compound & symmetry & system & method & remark & result \\
\hline
GeSi2C2 & R3m & +1.6% (0001) biaxial strain & PBEsol & - & D(E) averaged from about 0.2 eV below to about 0.2 eV above EF 0.120 states/eV per atom; E(ε) − E(0) 5.763 meV/atom; average in-plane normal stress (+ tensile, − compressive) 4.822 GPa \\
iron(II) iodide (FeI2) & - & free-standing 2D crystal & PBEsol & - & D(E) averaged from about 0.2 eV below to about 0.2 eV above EF 1.141 states/eV per atom; spin polarization near the Fermi level -99.94 %; largest local magnetic moment (spin contribution) 3.414 Bohr magnetons \\
copper monotelluride (CuTe) & F-43m & - & PBEsol & - & D(E) averaged from about 0.2 eV below to about 0.2 eV above EF 0.718 states/eV per atom; mean Fermi speed 6.431 10⁵ m/s; arithmetic mean of the Voigt and Reuss shear moduli 6.79 GPa; Hill Young's modulus EH 19.69 GPa; elastic tensor component C11 69.52 GPa; elastic tensor component C12 63.52 GPa \\
Sr2TiVO6 & P4/mmm & shear strain of +2.25% between the [100] and [001] directions & LDA & - & D(E) averaged from about 0.2 eV below to about 0.2 eV above EF 0.262 states/eV per atom; spin polarization near the Fermi level 31.28 %; largest local magnetic moment (spin contribution) 0.459 Bohr magnetons \\
Hf3VWC5 & R3m & - & r2SCAN & - & D(E) averaged from about 0.2 eV below to about 0.2 eV above EF 0.312 states/eV per atom \\
PtRu3SiGe3 & Pm & - & LDA & - & D(E) averaged from about 0.2 eV below to about 0.2 eV above EF 0.468 states/eV per atom \\
PtZn2 & Fm-3m & - & PBE & - & D(E) averaged from about 0.2 eV below to about 0.2 eV above EF 0.290 states/eV per atom; mean Fermi speed 10.41 10⁵ m/s; arithmetic mean of the Voigt and Reuss shear moduli 12.54 GPa; Hill Young's modulus EH 36.17 GPa; elastic tensor component C11 117.7 GPa; elastic tensor component C12 97.76 GPa \\
Hf2SiGe & Pmmm & - & WC & - & D(E) averaged from about 0.2 eV below to about 0.2 eV above EF 0.447 states/eV per atom \\
trigonal barium disilicide & - & -1.5% (0001) biaxial strain & revPBE & - & D(E) averaged from about 0.2 eV below to about 0.2 eV above EF 0.295 states/eV per atom; mean Fermi speed 5.554 10⁵ m/s; E(ε) − E(0) 4.150 meV/atom; average in-plane normal stress (+ tensile, − compressive) -1.821 GPa \\
FeCo4Ni3 & P3m1 & +1.8% shear strain between [11-20] and [1-100] & TPSS & - & D(E) averaged from about 0.2 eV below to about 0.2 eV above EF 1.017 states/eV per atom; spin polarization near the Fermi level -66.04 %; largest local magnetic moment (spin contribution) 2.318 Bohr magnetons \\
LiAu3 & Pm-3m & - & RPBE & doubtful & D(E) averaged from about 0.2 eV below to about 0.2 eV above EF 0.337 states/eV per atom; mean Fermi speed 7.920 10⁵ m/s \\
Ca6MgTl & R-3m & +3% equibiaxial strain in (0001), other strain components zero & rev-vdW-DF2 & - & D(E) averaged from about 0.2 eV below to about 0.2 eV above EF 0.828 states/eV per atom \\
CuAl3 & Cmmm & - & WC & - & D(E) averaged from about 0.2 eV below to about 0.2 eV above EF 0.342 states/eV per atom; mean Fermi speed 11.30 10⁵ m/s \\
Fe3PdNi2 & C2/m & +2% (001) biaxial strain & WC & - & D(E) averaged from about 0.2 eV below to about 0.2 eV above EF 0.830 states/eV per atom; spin polarization near the Fermi level -62.71 %; largest local magnetic moment (spin contribution) 2.852 Bohr magnetons \\
calcium copper oxychloride (Ca2CuO2Cl2) & I4/mmm & - & PBEsol & - & D(E) averaged from about 0.2 eV below to about 0.2 eV above EF 0.123 states/eV per atom \\
zirconium ditelluride (ZrTe2) & P-3m1 & cell parameters taken from RhTe2 & PBEsol & - & D(E) averaged from about 0.2 eV below to about 0.2 eV above EF 0.426 states/eV per atom; mean Fermi speed 4.665 10⁵ m/s \\
TaZrSe3Te & P3m1 & cell parameters taken from TaMoSe3Te & MS2 & - & D(E) averaged from about 0.2 eV below to about 0.2 eV above EF 0.751 states/eV per atom \\
AgZr2 & I4/mmm & - & r2SCAN & - & D(E) averaged from about 0.2 eV below to about 0.2 eV above EF 0.528 states/eV per atom; mean Fermi speed 4.373 10⁵ m/s \\
C15 ZrZn2 & Fd-3m & at 2.5 GPa & PBE & - & D(E) averaged from about 0.2 eV below to about 0.2 eV above EF 1.254 states/eV per atom \\
NiCuBC & Amm2 & - & PBEsol & - & D(E) averaged from about 0.2 eV below to about 0.2 eV above EF 0.357 states/eV per atom; mean Fermi speed 3.395 10⁵ m/s \\
Li2IrOsO6 & R-3 & - & SCAN & - & D(E) averaged from about 0.2 eV below to about 0.2 eV above EF 0.424 states/eV per atom \\
ZrTi2PtSi4 & Pm & -1.5% (001) biaxial strain & WC & - & D(E) averaged from about 0.2 eV below to about 0.2 eV above EF 0.541 states/eV per atom \\
MnFePtCo & P4mm & - & TPSS & - & D(E) averaged from about 0.2 eV below to about 0.2 eV above EF 0.629 states/eV per atom; mean Fermi speed 3.274 10⁵ m/s; spin polarization near the Fermi level -51.21 %; largest local magnetic moment (spin contribution) 3.517 Bohr magnetons \\
SmSbTe & P4/nmm & cell parameters taken from LaSbTe & WC & doubtful & D(E) averaged from about 0.2 eV below to about 0.2 eV above EF 2.784 states/eV per atom \\